First-principles data

β-Si3N4(0001) with 6.0 NH2 and 6.0 NH per nm², band of the scissor of NH2 bonded to Si (one mode per cell) at the reacting site before the step N-HfCl2(NH2)* + NH3 → N-HfCl(NH2)2* + HCl (earlier: HfCl4 binds at N-H and loses Cl as HCl, then NH3 replaces the grafted group's Cl with NH2, releasing HCl), 1.5 nm² cell | GGA-PBEsol (remark: not checked against measurements; rough, from few k-points) | integrated IR absorption intensity per cell, summed over both in-plane polarisations 14 km/mol
vitreous TiO2, reaction Ti-O + CH3OH → Ti-OCH3 + H-O of one molecule with one Ti-O bond, representative scissile bond of 1.95 Å, attacked Ti center 6-fold coordinated by O, departing O 3-fold by Ti, angled 107° and 135° from that bond | transition-state theory on r2SCAN+rVV10 (remark: not checked against measurements; a learned potential made the glass; other bonds change too; may be several orders of magnitude too high; the search is unsure in glasses with a metal; includes the molecule's move from another atom, where it may react more easily; rough, as the saddle's unstable mode wasn't resolved; the attacked bond doesn't fully break; a higher saddle may lie on the way; no tunnelling or back reaction) | log10 of the rate constant in s⁻¹ from the pre-reaction complex at 25 °C -2.6
pristine (-111) facet of m-ZrO2, F atom (bonded to S; one of 5 alike) of intact adsorbed SF6, at a coverage of 0.75/nm² | HSE06 ΔSCF on r2SCAN+rVV10 geometries (remark: its lab check passed, but had no case like this; less sure, as electrons probably drifted into a level that the hole pulls down) | EB(F 1s) (adsorbate-free surface E_vac = 0, calibrated to one experimental line) 694.55 eV
gaseous CoCp(C2Me2)(CO)⁻, doublet, rearranged, anion of: (2-butyne)(carbonyl)(cyclopentadienyl)cobalt | ωB97X-D3(BJ) | distance between the closest pair of cobalt and carbon atoms 1.908 Å